| Compound | Space group | Functional | ΔE<sub>mix</sub> vs. I41/a ZrGeO<sub>4</sub> and I41/a ZrSiO<sub>4</sub> [meV/atom] |
|---|---|---|---|
| tetragonal ordered ZrSi<sub>0.5</sub>Ge<sub>0.5</sub>O<sub>4</sub> | I-4 | rigid-ion Morse (force field) | 4.209 |